Q: What does transition-state theory on r2SCAN+rVV10 with PBEsol's prefactor give for a single Ru adatom on W(110) with Mn in a quarter of its top layer (remark: not checked against measurements; the added element's arrangement is assumed)?
A: The single-path hopping rate in the most favourable direction at 25 °C is 3.1e-06 s⁻¹, the single-path hopping rate in the most favourable direction at 100 °C is 0.011 s⁻¹, the single-path hopping rate in the most favourable direction at 250 °C is 130 s⁻¹ and the single-path hopping rate in the most favourable direction at 400 °C is 23000 s⁻¹.

Q: What does HSE06 give for self-trapped holes (a peroxide at charge +2) in amorphous InGaZnO4 (cooled at 3 K/ps) (Fermi level at the conduction band minimum, against the perfect film) (remark: a learned potential made the glass; not checked against measurements, and a related check on crystals missed)?
A: The standard deviation over sites at the top of the valence band of the formation energy (charge +2) is 0.33 eV.

Task: estimate the HSE06 on r2SCAN geometries result for an O atom (bonded to 3 Ga; 3.13 Å from the defect) at an O vacancy holding one H (charge +1; as H on metal; the missing O was bonded to 3 Ga; nearest metals Ga at 1.7 Å, Ga at 1.8 Å, Ga at 2.2 Å, Ga at 3.5 Å and Ga at 3.5 Å) in amorphous Ga-Zn oxide (Ga:Zn = 5:1) (remark: such values missed their lab check; a learned potential made the glass).
Answer: nuclear quadrupole coupling constant C_Q of ¹⁷O 5.94 MHz

Q: What does r2SCAN ΔSCF on r2SCAN+rVV10 geometries give for a C atom (bonded to 3 H and C; one of 4 alike) of intact adsorbed Zr(NEtMe)4 on bare (100) face of MgO (at a coverage of 0.71/nm²) (remark: its lab check passed, but had no case like this)?
A: The EB(C 1s) (adsorbate-free surface E_vac = 0, calibrated to one experimental line) is 289.28 eV.

Q: What does r2SCAN+rVV10//rev-vdW-DF2 give for N2H4 on Ru(10-11) (remark: the same calculation in rev-vdW-DF2 missed its lab check on binding energies)?
A: The ΔG_ads (harmonic approximation, 200 °C, 10 Pa) is -0.71 eV, the ΔG_ads (harmonic approximation, 300 °C, 10 Pa) is -0.45 eV and the ΔG_ads (harmonic approximation, 400 °C, 10 Pa) is -0.20 eV.

Task: estimate the rev-vdW-DF2//r2SCAN+rVV10 result for the etch step *NH + HCl(g) → Cl (on 1 Ta) + *NH-H (HCl splitting its H-Cl bond; once the site has reacted with 1 HCl) on bare cubic TaN(100), distorted (1.54 nm² supercell) (remark: not checked against measurements; a barrierless path may exist; its electronic state is in doubt; the ideal slab's distortion is peculiar to this cell).
Answer: reaction barrier with respect to the adsorbed reactant 0.28 eV, ETS relative to the separated reactants 0.01 eV, Eb,rev 2.15 eV and Ea,overall (largest rise from any state to a later one) 0.28 eV

Task: estimate the PBE0-D3(BJ) result for gaseous HfCl4(OMe2).
Answer: total dipole moment 5.66 D, highest occupied molecular orbital (HOMO) energy -8.78 eV, computed ΔE_HOMO-LUMO 7.03 eV, ZPVE 229.3 kJ/mol, S⦵(298 K) 484 J/(mol K) and harmonic wavenumber of the strongest infrared band 371 cm-1

Task: estimate the r2SCAN result for polar orthorhombic (Pca21) HfO2 ((111) thin film, 0% epitaxial strain, lowest unconstrained path found for ferroelectric switching of 32 f.u.) (remark: not checked against measurements).
Answer: ferroelectric switching barrier 66.7 meV per formula unit

Task: estimate the HSE06-D3(BJ)//r2SCAN+rVV10 result for the reaction H(g) + H* → H2(g) (abstraction by a radical) at a surface Al atom on H-precovered AlN(0001) (H coverage of 3/4 monolayer, surface supercell of 1.00 nm²) (remark: not checked against measurements).
Answer: reaction energy ΔE, separated reactants → separated products -0.79 eV, energy of reaction from isolated reactants to adsorbed products, before any product desorbs -1.25 eV and E_des of the gaseous product 0.46 eV

Q: What does PBE0-D3(BJ)//ωB97X-D3(BJ) give for gaseous Rh(PF3)⁺ (triplet, cation of: (trifluorophosphine)rhodium) (remark: the singlet is spin-contaminated, so the true gap is probably about twice this)?
A: The electronic energy difference (singlet minus triplet) is 0.25 eV.

Task: estimate the r2SCAN+rVV10 result for the short-circuited NiSi2/o-HfO2/NiSi2 heterostructure (polar Pca2_1 phase, Ni-terminated electrodes, all layers (001)-oriented) (8 cation planes thick, fluorite-type NiSi2 strained to fit the film, abrupt single-domain model, polarization counted from cubic fluorite, at the interface that the polarization points away from) (remark: not checked against measurements; the electrode is strained by up to 6.7%).
Answer: interplanar distance from the film's interfacial cation layer to the nearest electrode plane 2.84 Å, buckling of the interfacial electrode plane 0.00 Å, Q_Bader/A of the electrode's nearer half 1.97 e/nm², Bader atomic charge averaged over the film's outermost O atoms -1.23 e and maximum protrusion of film oxygen beyond the film's outermost cations 1.20 Å

Q: What does rev-vdW-DF2//r2SCAN+rVV10 give for the removal of one surface atom as Al(g) on clean Al(111) surface after uptake of 3.6 O atoms/nm² (0.83 nm² supercell) (remark: not checked against measurements; an upper bound)?
A: The removal energy at the easiest site found, with any ligands taken from the surface is 4.30 eV.